{"formula": "amorphous Si2N2O with 1.7 NH2, 3.4 OH and 3.4 NH per nm²", "case": "MoO2Cl2 adsorbed on a full inhibitor layer of (dimethylamino)trimethylsilane (bound by SiMe3(NMe2) + H* → SiC3H9* + C2H7N; 2.5 per nm²), 1.18 nm² cell, gas at 10 Pa", "xc": "transition-state theory on optB88-vdW//r²SCAN+rVV10", "remark": "not checked against measurements; one patch of a glass that a learned potential made; the slab has a lower form; with estimated vibrations", "log10 of the equilibrium fractional coverage by the intact molecule, ignoring reactions (400 °C)": -9.3}
{"formula": "Si-N bond scission by aqueous HCl in Si(NH2)3-N(SiH3)2 (a model cluster for Si3N4)", "case": "3 additional explicit water molecules, 1 M preassociated etchant, direct pathway without adduct formation", "xc": "ωB97M-V/SMD//B3LYP-D4", "remark": "this method missed its lab check; the change with temperature is unreliable; probably overstates the barrier, as another protonated group would leave first; ωB97M-V's Si-N barriers are far below those from measured etch rates", "Gibbs energy barrier at 80 °C (largest rise from the reactants or any minimum reached first, even off the path) [kJ/mol]": 163.2, "log10 of the Eyring rate per bond in s⁻¹ (80 °C, 1 mol/L of preassociated etchant)": -11.3}
{"formula": "glassy InGaZnO4", "case": "O atom (bonded to 2 In, 1 Ga and 1 Zn; 2.91 Å from the defect) at an O vacancy (charge 0; the missing O was bonded to 2 In and 1 Zn; nearest metals In at 1.7 Å, In at 2.0 Å, Zn at 2.6 Å, Ga at 3.4 Å and Ga at 3.7 Å)", "xc": "r2SCAN meta-GGA", "remark": "such values missed their lab check; a learned potential made the glass", "quadrupole coupling C_Q of ¹⁷O [MHz]": 2.96, "field-gradient asymmetry η": 0.37}
{"formula": "ruthenium monosilicide", "sg": "Pm-3m", "case": "S bound to the Ru vacancy, S adjacent to 6 Si and 2 Ru, including the cost of creating the Ru vacancy, relative to gas-phase S2 and pure ruthenium", "xc": "RPBE on rescaled r²SCAN geometries", "remark": "not checked against measurements", "solution energy (without zero-point energy) [eV]": 4.22, "solution energy (with zero-point energy from r2SCAN) [eV]": 4.25}
{"formula": "the reaction SiF2I2* → SiFI2* + F* on Si-terminated CoSi2(111)", "xc": "r²SCAN+rVV10//rev-vdW-DF2", "remark": "not checked against measurements", "reaction energy (each species adsorbed separately) [eV]": -0.79}
{"formula": "dissociative attachment process e + WH6 → H⁻ + WH5 in the gas phase", "xc": "ωB97M-V//ωB97X-D3(BJ)", "remark": "not checked against measurements", "thermochemical threshold energy at 0 K [eV]": 1.93}
{"formula": "freestanding AlN thin film with (10-10) orientation and 6 cation layers derived from the wurtzite structure (P63mc)", "case": "bare slab subjected to a biaxial strain of -2%", "xc": "r²SCAN+rVV10", "remark": "not checked against measurements", "surface energy (mean of both faces, relative to the equally strained crystal) [J/m²]": 2.83, "energy relative to the bulk wurtzite (P63mc) phase without strain [meV per cation]": 458.3, "energy of the equally strained crystal that it was cut from relative to the bulk wurtzite (P63mc) phase without strain [meV per cation]": 22.9, "magnitude of the difference between its faces' vacuum levels [eV]": 0.00}
{"formula": "amorphous In-Ga-Zn-O (In:Ga:Zn = 1:1:2)", "case": "In atom (neighbours O at 2.13, 2.13, 2.16, 2.17 and 2.21 Å; nearest metal Zn at 2.95 Å; 6.56 Å from the defect) at an O vacancy holding one H (charge 0; as H on metal; the missing O was bonded to 1 In and 2 Zn; nearest metals Zn at 1.8 Å, Zn at 2.2 Å, Zn at 2.8 Å, In at 3.0 Å and Zn at 3.3 Å)", "xc": "r2SCAN meta-GGA", "remark": "a learned potential made the glass; it may ionize in a larger cell; this form is never the stable one in HSE06", "net s spin on the atom (in its PAW sphere) [electrons]": 0.005, "net p spin on the atom (in its PAW sphere) [electrons]": 0.000, "net d spin on the atom (in its PAW sphere) [electrons]": 0.001}
{"formula": "clean tungsten (110) surface", "case": "ordered monolayer of the phosphonic acid C10H6F17O3P (R-PO(OH)2 → RPO3* + H2, R = 1H,1H,2H,2H-perfluorodecyl), 3.54 molecules/nm², 1 per cell", "xc": "r²SCAN+rVV10 on rev-vdW-DF2 geometries", "remark": "this kind of calculation missed its lab check; such changes were mostly too negative", "change in work function on coating [eV]": 0.21}
{"formula": "amorphous In-Ga-Zn-O (In:Ga:Zn = 2:3:1)", "case": "Ga atom (bonded to 4 O; 3.98 Å from the defect) at an O vacancy holding one H (charge +1; as H on metal; the missing O was bonded to 2 In, 1 Ga and 1 Zn; nearest metals Ga at 1.8 Å, In at 2.1 Å, Zn at 2.5 Å, In at 2.5 Å and In at 3.6 Å)", "xc": "LAK on r²SCAN geometries", "remark": "such values missed their lab check; a learned potential made the glass", "quadrupole coupling C_Q of ⁷¹Ga [MHz]": 12.4}
{"formula": "amorphous HfO2 surface bearing 6.7 OH groups per nm²", "case": "HCOOH adsorbed, supercell area of 1.19 nm²", "xc": "transition-state theory on ωB97M-V//r²SCAN+rVV10", "remark": "not checked against measurements; one patch of a glass that a learned potential made", "Arrhenius activation energy of molecular desorption (250 °C) [eV]": 1.14, "log10 of the rate constant of molecular desorption in s⁻¹ (150 °C)": 3.7, "log10 of the rate constant of molecular desorption in s⁻¹ (250 °C)": 6.3, "log10 of the rate constant of molecular desorption in s⁻¹ (350 °C)": 8.1, "log10 of the rate constant of molecular desorption in s⁻¹ (450 °C)": 9.3}
{"formula": "trivanadium silicide", "sg": "Pm-3n", "case": "chemical (antisite) disorder, long-range order parameter S = 0.75, with 1 fully ordered and 0 fully disordered", "xc": "DFT (PBEsol)", "typical distance from Si to the nearest Si [Å]": 2.69, "typical distance from Si to the nearest V [Å]": 2.55, "typical distance from V to the nearest V [Å]": 2.32}
{"formula": "3C-silicon carbide", "sg": "F-43m", "case": "Be on the C site, neutral defect with 2 unpaired electrons", "xc": "r2SCAN meta-GGA", "displacement of Be from the lattice site [Å]": 0.04}
{"formula": "rearranged form of amorphous SiO2 with OH", "case": "recoil ejection of H from the surface, outermost H atom with 1 H-O bond to the surface, 7.065 eV recoil along the outward surface normal, 1.45 nm² cell, 0 K, single trajectory", "xc": "r²SCAN molecular dynamics", "remark": "a learned potential made the glass", "rise of the H (at 1.51 fs) [Å]": 0.54, "rise of the H (at 3.28 fs) [Å]": 1.05, "rise of the H (at 6.06 fs) [Å]": 1.55, "rise of the H (at 11.09 fs) [Å]": 2.04, "rise of the H (at 18.79 fs) [Å]": 2.52}
{"formula": "silicon", "case": "B on a lattice site neighboring interstitial Ni, spin magnetic moments of 1 and 0 μB in charge states 0 and -1, respectively", "xc": "DD-r²SCAN", "remark": "from an extrapolated curve; such barriers missed their lab check, and real ones can be far lower", "classical capture barrier from the configuration-coordinate curves (hole capture at charge -1) [eV]": 0.14}
{"formula": "wurtzite AlN alloyed with Mg and W at 25% and 8.33% of the cation sites, respectively", "case": "single-domain, fully relaxed Al32Mg12W4N48 supercell, one special quasi-random structure", "xc": "HSE06 hybrid DFT", "remark": "the same calculation in r2SCAN+rVV10 missed its lab check", "piezoelectric constant d33 [pm/V]": 10.3, "piezoelectric constant d31 [pm/V]": -3.8, "piezoelectric constant d15 [pm/V]": -2.8, "piezoelectric constant d33,f of a clamped film (along c) [pm/V]": 7.14}
{"formula": "bare TiSi2 (001) substrate (C54 phase)", "case": "O atom (bonded to N, and to Ti of the surface) of intact adsorbed NO, areal coverage of 0.64 per square nanometer", "xc": "RPBE ΔSCF on r²SCAN+rVV10 geometries", "remark": "not checked against measurements; the thin slab distorts; the surface is metastable, as it has a lower form; at best metastable, as a reacted form is lower", "core-level O 1s binding-energy shift (relative to O bonded to 2 H in gaseous H2O, after adding the adsorbate-free surface's work function) [eV]": -5.36}
{"formula": "Pt(MeCp)Me3 adsorbed on β-Si3N4(0001) with 6.0 F and 6.0 NH per nm²", "case": "coverage 0.67 per nm², intact", "xc": "r²SCAN+rVV10", "deformation energy of the surface [eV]": 0.01, "deformation energy of the adsorbate [eV]": 0.02, "interaction energy of the deformed adsorbate and surface [eV]": -0.63, "nonlocal dispersion term of the adsorption energy [eV]": -0.46}
{"formula": "GaN", "sg": "P63mc", "case": "ordered alloy with Fe on 1 of 8 Ga sites, wurtzite structure, neutral Ga7FeN8 cell of symmetry P3m1, in tension along [0001], other stresses relaxed", "xc": "DFT (PBEsol)", "true tensile stress (at 15% tensile strain) [GPa]": 33.4, "true tensile stress (at 16.2% tensile strain) [GPa]": 32.6, "true tensile stress (at 17.5% tensile strain) [GPa]": 29.5}
{"formula": "gas-phase reaction SbH2(NMe2) → SbH3 + MeN=CH2", "xc": "transition-state theory on CCSD(T)//PBE0-D3(BJ)", "remark": "not checked against measurements", "log10 of the high-pressure rate constant in s⁻¹ (200 °C)": -18.8, "log10 of the high-pressure rate constant in s⁻¹ (300 °C)": -13.2, "log10 of the high-pressure rate constant in s⁻¹ (400 °C)": -9.3}
{"formula": "adlayer of MoCp on Mo(110)", "case": "A = 1.12 nm²", "xc": "rev-vdW-DF2", "remark": "not checked against measurements; lies above a mixture of thinner and denser layers in rev-vdW-DF2", "mean formation energy per adsorbate (1.8 per nm², against Mo(s), CH4(g) and H2(g)) [eV]": 4.46}
{"formula": "a single Ir adatom on Rh(100)", "xc": "RPBE", "remark": "the same calculation in r2SCAN+rVV10 missed its lab check on barriers; functionals disagree on its spin", "hopping diffusion barrier in the easiest direction [eV]": 1.076, "barrier for exchange with a surface atom [eV]": 0.817}
{"formula": "nickel monoaluminide", "sg": "Pm-3m", "case": "Co on the Al site", "xc": "r2SCAN meta-GGA", "remark": "not checked against measurements", "formation energy relative to that of Co's most stable site (extreme Ni-rich limit, where a native defect costs no energy) [eV]": 0.01, "formation energy relative to that of Co's most stable site (extreme Al-rich limit, where a native defect costs no energy) [eV]": 2.06, "formation energy relative to that of Co's most stable site (chemical potentials midway between their two extremes) [eV]": 1.03}
{"formula": "unsupported (001) nanosheet comprising 8 cationic layers of orthorhombic Pca21-Hf0.5Zr0.5O2", "case": "polar along c, Hf and Zr ordered in alternate layers, positive face with 2 adsorbed H2O minus 1 H⁺, negative face with 2 adsorbed H2O plus 1 H⁺, all per 26 Å²", "xc": "one-shot HSE06 on r²SCAN+rVV10 orbitals and geometries", "remark": "not checked against measurements; sensitive to the arrangement of H; the k-mesh can miss a band edge", "ionisation energy (polarization's positive face) [eV]": 6.77, "ionisation energy (polarization's negative face) [eV]": 6.05, "electron affinity (polarization's positive face) [eV]": 1.18, "electron affinity (polarization's negative face) [eV]": 0.46, "computed band gap (counting any surface states) [eV]": 5.59}